Computed values

AlN(10-10) surface with every topmost Al capped by one NH2 and every topmost N by one H, W atom (in F5W; bonded to 5 F, and to N of the surface) of the adsorbed product of the step N-H* + WF6 → N-WF5* + HF, at a coverage of 1.08/nm² / HSE06 ΔSCF on r²SCAN+rVV10 geometries (remark: its lab check passed, but had no case like this; its calibration, in a metal, may not carry over; the product may have lower forms; less sure, as electrons probably drifted into a level that the hole pulls down; functionals disagree widely; less sure for a transition metal in a compound) / W 4f7/2 binding energy (referenced to the vacuum level of the adsorbate-free surface, calibrated to one measured line) 40.09 eV
(100) surface of Si0.5Ge0.5 in the 2×1 reconstruction with one H at each end of every dimer, etch step (*Si)GeH3 + *Si-H → *Si + *Si + GeH4(g) (GeH4 leaving, with a neighbour's H; once the site has reacted with 2 H2), surface Ge with pre-reaction bonds to H of 1.53, 1.53 and 1.54 Å and to Si of 2.39 Å, of which the 2.39 Å one breaks, lateral cell area 1.22 nm² / transition-state theory on rev-vdW-DF2//r²SCAN+rVV10 (remark: r2SCAN+rVV10 missed its lab check on barriers; one random arrangement of the alloy) / log₁₀[k(25 °C)/s⁻¹] for the barrier-crossing step -18.8 / log₁₀[k(250 °C)/s⁻¹] for the barrier-crossing step -4.8 / log₁₀[k(600 °C)/s⁻¹] for the barrier-crossing step 2.8
gas-phase dissociation MoCpMe(CO)3 → MoCpMe(CO)2 + CO / B2GP-PLYP-D3(BJ)//ωB97X-D3(BJ) (remark: not checked against measurements) / dissociation energy at 0 K 1.72 eV
gaseous TiO, name: titanium monoxide / PBE0-D3(BJ)//ωB97X-D3(BJ) (remark: not checked against measurements) / vertical ionization potential 7.01 eV / vertical electron affinity (VEA) 1.02 eV / EA_ad 1.04 eV / vertical detachment energy of the anion 1.06 eV
gaseous acac⁺, singlet, rearranged, cation of: the neutral radical of the acetylacetonato ligand / ωB97X-D3(BJ) / lowest Hirshfeld partial charge on any O atom -0.19 e / maximum O partial atomic charge (Hirshfeld) 0.03 e
thermal atomic layer deposition of TaSi2 from TaI5, followed by Si2Cl6 and then H2, on the Si-terminated TaSi2(10-12) surface, doses: 10 Pa for 2 s then 100 Pa for 10 s then 100 Pa for 10 s, with 5 s purges / a mean-field microkinetic model on r²SCAN+rVV10//rev-vdW-DF2 (worse than guessing on published processes) (remark: this model missed its lab check; growth from the precursor alone may be false; no growth of TaSi2; that may be false, as this functional puts deposition too far uphill) / net number of Si atoms deposited per unit area per cycle at 100 °C 0.00 atoms/nm² / net number of Ta atoms deposited per unit area per cycle at 100 °C 0.00 atoms/nm²
Co + Co system (two neutral atoms in free space), lowest electronic state found, head-on collision, vs. center-of-mass energy / scalar-relativistic LDA (remark: not checked against measurements) / distance of closest approach r0 at E = 1000 eV 0.519 Å / distance of closest approach r0 at E = 3000 eV 0.3688 Å
amorphous Al2O3 surface bearing 7.2 OH groups per nm², reaction O-H* + MoO2Cl2 → O-MoO2Cl* + HCl at a full inhibitor layer of butyl(dimethylamino)dimethylsilane (bound by SiMe2(nBu)(NMe2) + H* → SiC6H15* + C2H7N; 2.7 per nm²), at a gas pressure of 10 Pa, in a 1.11 nm² simulation cell / transition-state theory on ωB97M-V//r²SCAN+rVV10 (remark: not checked against measurements; one patch of a glass that a learned potential made; the slab has a lower form; with estimated vibrations) / Arrhenius activation energy Ea with the adsorbed state as initial state, T = 400 °C 1.47 eV / log10 of the rate constant from the adsorbed state in s⁻¹ at 400 °C 0.4 / lg(k_rev/s⁻¹), T = 400 °C 10.8 / log10 of the reactive sticking probability at 400 °C -13.4
two-atom system of uncharged Kr and Tc in free space, unrestricted formalism, lowest electronic state obtained / scalar-relativistic Hartree-Fock (remark: unlike r2SCAN's) / net unpaired electron count at an internuclear distance of 1 Å 1 / net unpaired electron count at an internuclear distance of 1.2 Å 3 / net unpaired electron count at an internuclear distance of 1.8 Å 5 / net unpaired electron count at an internuclear distance of 2 Å 5
free-standing (101) slab of polar orthorhombic (Pca21) HfO2 with 4 cation layers, polar axis [001], no adsorbates / r²SCAN+rVV10 (remark: not checked against measurements) / avg. bond length (cation layer no. 1 from the +P surface) 2.059 Å / avg. bond length (cation layer no. 2 from the +P surface) 2.120 Å / avg. bond length (cation layer no. 3 from the +P surface) 2.110 Å / avg. bond length (cation layer no. 4 from the +P surface) 2.057 Å
amorphous 3:1:1 indium-gallium-zinc oxide, O atom (neighbours Ga at 1.83 Å (which has 4 O), Zn at 1.86 Å (4 O), In at 2.04 Å (5 O); 3.11 Å from the defect) at an O vacancy (charge 0; the missing O was bonded to 1 In and 3 Zn; nearest metals In at 1.2 Å, Zn at 2.0 Å, Zn at 2.4 Å, Zn at 2.8 Å and Zn at 3.3 Å) / LAK on r²SCAN geometries (remark: such values missed their lab check; a learned potential made the glass) / C_Q (e²qQ/h) of ¹⁷O 4.69 MHz / asymmetry parameter of the nuclear quadrupole interaction 0.28
the gas-phase reaction SiCl3(NEt2) → SiCl2(NEt2) + Cl / ωB97M(2)//PBE0-D3(BJ) / enthalpy of bond dissociation at 298 K 465.3 kJ mol⁻¹
low-density amorphous structure of InGaZnO4 at 4.75 grams per cubic centimetre, O atom (bonded to 2 In, 1 Ga and 1 Zn; 2.84 Å from the defect) at an O vacancy holding one H (charge +1; as H on metal; the missing O was bonded to 2 In, 1 Ga and 1 Zn; nearest metals Zn at 2.1 Å, Ga at 2.2 Å, In at 2.6 Å, In at 2.7 Å and Ga at 3.3 Å) / LAK on r²SCAN geometries (remark: such values missed their lab check; a learned potential made the glass) / C_Q (e²qQ/h) of ¹⁷O 2.78 MHz
bare Pt(111), one impact of a neutral 14.3 eV Xe atom, incident at 45° from the normal, on a line that passes 1.72 Å from Pt at the top and 1.99 Å from Pt at the top, slab at 0 K / r²SCAN molecular dynamics (remark: one trajectory, not a mean) / kinetic energy of the retained atoms at the end of the 323 fs run 2.36 eV / ΔE_pot at end of run (323 fs) 1.99 eV / final energy loss to the surrounding solid through damping after 323 fs 0.98 eV
amorphous Ga2O3, Ga atom (with a share of the trapped electrons; neighbours O at 1.89, 1.89 and 1.92 Å; nearest metal Ga at 2.44 Å; 2.37 Å from the defect) at interstitial H (charge -1; as a hydroxyl; nearest metals Ga at 2.4 Å, Ga at 2.5 Å, Ga at 2.5 Å, Ga at 2.6 Å and Ga at 2.7 Å) / LAK ΔSCF on r²SCAN geometries (remark: not checked against measurements; a learned potential made the glass; metals trap two of the electrons, and in HSE06 such forms are almost never as stable as charge +1; includes a lasting rearrangement of the glass; without the cell's charged background, about 0.2 eV higher per unit of positive charge) / ΔBE(Ga 2p) relative to the Ga mean in the defect-free film -0.38 eV
amorphous In-Ga-Zn oxide (In:Ga:Zn = 4:1:1), O atom (bonded to 4 In; 2.74 Å from the defect) at an O vacancy (charge 0; the missing O was bonded to 4 In; nearest metals In at 1.6 Å, In at 2.0 Å, In at 2.2 Å, In at 2.6 Å and Ga at 3.7 Å) / r2SCAN meta-GGA (remark: such values missed their lab check; a learned potential made the glass; it may ionize in a larger cell; the sign means little, as η is near 1) / C_Q (e²qQ/h) of ¹⁷O -3.35 MHz / asymmetry parameter of the nuclear quadrupole interaction 0.98
tetragonal (P42/nmc) Hf0.5Zr0.5O2 with Sr on 6.25% of the cation sites and compensating vacancies on 3.12% of the O sites, clamped to the polar phase's (111) plane at +2% biaxial strain, in its own lowest orientation, one quasi-random Hf15Zr15Sr2O62 cell / r2SCAN meta-GGA (remark: the same calculation in r2SCAN+rVV10 missed its lab check; the tetragonal cell is distorted, and is tetragonal only on average) / mean static dielectric constant at fixed strain 33.2 / out-of-plane static dielectric constant (constant strain, fourfold axis ~55° from the surface normal) 25.1 / lowest eigenvalue of the clamped static dielectric tensor 23.1 / intermediate principal low-frequency dielectric constant at constant strain, ionic plus electronic 26.8 / highest principal static k value at fixed strain 49.6
gas-phase abstraction Ru(CH3)Cp(CO)2 + H → Ru(CH2)Cp(CO)2 + H2 / ωB97X-D3(BJ) / ΔrS(298 K, 1 bar) 32.2 J/(mol K) / zero-point energy difference (products minus reactants) -11.0 kJ mol⁻¹
4H-SiC (P63mc), Li on C's site, on the 2a site with 4 Si neighbours at a mean 1.89 Å / DD-RSH-CAM (remark: a charge may not be stable) / emission linewidth at 300 K for electron capture by the +2 charge state 0.46 eV
LiRuGa2 (Fm-3m), averaged over orientations, single crystal with fully diffuse surfaces / PBEsol + a Boltzmann size-effect model (remark: not checked against measurements; its bulk resistivity comes from a calculation that missed its lab check) / electrical resistivity at T = 295 K for a square cross-section interconnect line with 5 nm width 35.2 μΩ-cm / electrical resistivity at T = 295 K for a square cross-section interconnect line with 10 nm width 26.6 μΩ-cm / electrical resistivity at T = 295 K for a square cross-section interconnect line with 20 nm width 22.4 μΩ-cm / electrical resistivity at T = 295 K for a square cross-section interconnect line with 50 nm width 20.0 μΩ-cm
vapor-phase Ge2H4 splitting into two neutral GeH2 species, parent molecule: digermene / PBE0-D3(BJ)//ωB97X-D3(BJ) (remark: not checked against measurements) / dissociation energy at 0 K 1.95 eV
Ti(NMe2)4 adsorbed on Si(111), with one H on each top Si atom, coverage 0.87 per nm², intact / rev-vdW-DF2//r²SCAN+rVV10 (remark: not checked against measurements) / E_ads (negative for stable adsorption) -0.52 eV
silanol-terminated alpha-quartz SiO2 (0001) surface (9.7 geminal OH/nm²) after a HF uptake of 4.2 molecules/nm², 1.44 nm² surface cell / r²SCAN+rVV10 (remark: a rebuilt layer, which a real surface needn't reach; from a provisional projection) / pre-modification mean ICOHP of the back bonds to Si that survive, at surface O that becomes bonded to 1 added H -9.18 eV / final-state average ICOHP of the unbroken back bonds to Si of surface O atoms having 1 added H neighbors -9.63 eV
NiAl (nickel monoaluminide) (Pm-3m, No. 221), free-standing 1.27 nm diameter [111] nanowire, 54 atoms/cell, cell formula Al27Ni27 / r2SCAN meta-GGA (remark: not checked against measurements) / energy per atom relative to the bulk crystal at 0 K 0.470 eV atom⁻¹ / excess energy normalized by the nominal surface area at 0 K 2.05 J m⁻²
amorphous 3:1:2 indium-gallium-zinc oxide, O atom (bonded to 1 In, 1 Ga and 1 Zn at 1.94 to 2.16 Å), defect-free quenched configuration #2 / LAK on r²SCAN geometries (remark: such values missed their lab check; a learned potential made the glass) / C_Q (e²qQ/h) of ¹⁷O -3.78 MHz
cubic yttrium oxide, defect pair of a H interstitial defect and O-site F, defect charge of 0 / r2SCAN meta-GGA (remark: such values missed their lab check) / O 1s EB(defective) − EB(pristine) in the initial-state picture for an atom 1.9 Å from the defect centre -0.12 eV / O 1s EB(defective) − EB(pristine) in the initial-state picture for an atom 2.2 Å from the defect centre -0.07 eV / O 1s EB(defective) − EB(pristine) in the initial-state picture for an atom 2.7 Å from the defect centre -0.09 eV / O 1s EB(defective) − EB(pristine) in the initial-state picture for an atom 4.3 Å from the defect centre -0.14 eV / O 1s EB(defective) − EB(pristine) in the initial-state picture for an atom 4.4 Å from the defect centre -0.14 eV / initial-state ΔEB(O 1s), defective minus perfect crystal, for a single atom 4.5 Å from the defect centre (lower signed value of 2 site types there) -0.21 eV
solid Os(C6H8)(C6H6) (C6H8 has SMILES C1=CCCC=C1), molecular crystal, space group P212121, 4 formula units per primitive cell, hypothetical packing copied from the Ru analogue / r²SCAN+rVV10//rev-vdW-DF2 (remark: the same calculation in rev-vdW-DF2 missed its lab check on differences between like compounds) / magnitude of the static lattice energy (vibrations neglected) 108.7 kJ mol⁻¹ / approximate solid-to-gas enthalpy change at 298 K (static energy change − 2RT) 103.7 kJ mol⁻¹
Zn(C2H5)Cl on Ir(111) / detailed balance with unit sticking on optB88-vdW//rev-vdW-DF2 (remark: the same calculation in rev-vdW-DF2 missed its lab check on binding energies; a bond is so stretched that an adsorbate may be little more than its pieces; some starts fell apart, so it may be short-lived) / log10 of the desorption rate constant in s⁻¹ at 200 °C -1.1 / log10 of the desorption rate constant in s⁻¹ at 300 °C 1.8 / log10 of the desorption rate constant in s⁻¹ at 400 °C 3.8
HBr* + O* → OH* + Br* on Mo(111) / rev-vdW-DF2 (remark: this method missed its lab check) / activation energy relative to the separately adsorbed reactants 0.02 eV
a 3-atom Nb cluster on monolayer MoS2 / r²SCAN+rVV10 (remark: this method missed its lab check; reactions weren't searched for, so a lower one may exist) / energy of the configuration with broken surface bonds relative to the lowest-energy intact one -2.40 eV
bare TiN(100), reaction Mo(C6H6)2 → C12H11Mo* + H* (by C-H scission, on the surface's metal atoms) at a full inhibitor layer of aniline (bound by aniline → C6H6N* + ½ H2; 4.5 per nm²), 1.78 nm² cell / optB88-vdW//r²SCAN+rVV10 (remark: not checked against measurements; a spectator ligand has slipped on or left its metal; a structure isn't fully relaxed; other bonds change too) / ΔE, separated reactants → adsorbed products 3.35 eV
polar orthorhombic (Pca21) ZrO2 with Si on 6.25% of the cation sites, clamped to the polar phase's (001) plane at +2% biaxial strain, in its own lowest orientation, one quasi-random Zr30Si2O64 cell / r²SCAN+rVV10 (remark: the best-oriented polar phase is strongly distorted) / average AIM (Bader) charge of Si 3.30 e / average AIM (Bader) charge of Zr 2.69 e / average AIM (Bader) charge of O -1.36 e